First-principles data

PBEsol gives Co2Cu7 in P-31m a wavenumber of the lowest-lying optical phonon at the Brillouin zone centre (negative if imaginary) of 105.6 cm-1.
PET-MAD-S 1.6 (machine-learned potential) gives MoNb6Au in Amm2 a wavenumber of the lowest-lying optical phonon at the Brillouin zone centre (negative if imaginary) of 91.07 cm-1.
PET-OMAD-S (machine-learned potential) predicts that HfV3Al2C2 in P3m1 has a wavenumber of the lowest-lying optical phonon at the Brillouin zone centre (negative if imaginary) of 83.00 cm-1.
PET-OMat-S (machine-learned potential) gives Ti6IrS2 in P-62m a wavenumber of the lowest-lying optical phonon at the Brillouin zone centre (negative if imaginary) of 69.17 cm-1.
PET-OMat-S (machine-learned potential) gives Hf3Zr3GeSi2 in P-62m a wavenumber of the lowest-lying optical phonon at the Brillouin zone centre (negative if imaginary) of 77.57 cm-1.
PBEsol+D3(BJ) gives NaCdF3 in Pm-3m a wavenumber of the lowest-lying optical phonon at the Brillouin zone centre (negative if imaginary) of -127.2 cm-1, a strong-absorption edge at α = 10 × 10⁴ cm⁻¹ of 4.815 eV, a reflectivity at 589 nm of 4.005 %, a refractive index at 589 nm of 1.500, a 589 nm extinction coefficient of 0.000 and a refractive index at 193 nm of 1.493.
PET-OMat-S (machine-learned potential) gives Cs2ReF2I4 in I4/mmm a wavenumber of the lowest-lying optical phonon at the Brillouin zone centre (negative if imaginary) of -25.23 cm-1.
MACE-MPA-0 (machine-learned potential) predicts that Mn5PtCo6 in Cmmm has a wavenumber of the lowest-lying optical phonon at the Brillouin zone centre (negative if imaginary) of 74.27 cm-1.
EAM (force field) gives TaCoNiPt in F-43m a wavenumber of the lowest-lying optical phonon at the Brillouin zone centre (negative if imaginary) of 125.9 cm-1.
PET-OMat-S (machine-learned potential) gives HfSc3Ru6Ni2 in R3m a wavenumber of the lowest-lying optical phonon at the Brillouin zone centre (negative if imaginary) of 72.56 cm-1.
EAM (force field) gives FeAg8 in I4/mmm a wavenumber of the lowest-lying optical phonon at the Brillouin zone centre (negative if imaginary) of 88.55 cm-1.
WC gives SrLa4Mg in P4/mmm a wavenumber of the lowest-lying optical phonon at the Brillouin zone centre (negative if imaginary) of 42.55 cm-1.
LDA predicts that BaHTeI in P63mc (remark: doubtful: it relaxed to a cell whose proportions differ from the given one's by over 8%) has a wavenumber of the lowest-lying optical phonon at the Brillouin zone centre (negative if imaginary) of 35.00 cm-1.
PBEsol predicts that Na2Al2As3 in P21/c (+2.4% (010) biaxial strain, out-of-plane dimension fixed) has a wavenumber of the lowest-lying optical phonon at the Brillouin zone centre (negative if imaginary) of 29.84 cm-1.
PET-OMat-S (machine-learned potential) gives Gd3In5O12 in Ia-3d a wavenumber of the lowest-lying optical phonon at the Brillouin zone centre (negative if imaginary) of 57.51 cm-1.
PBEsol gives ZrV2N in Cmmm a wavenumber of the lowest-lying optical phonon at the Brillouin zone centre (negative if imaginary) of 163.2 cm-1.